DFT results

Within DFT-PBEsol, TaGaSeCl4 (space group C2) is found to have a computed band gap of 1.58 eV.